Simulation summary

crystal  space group  system  theory  specific surface energy [J/m2]
Cs2AuBi  Cmcm  (111) surface  r2SCAN  0.19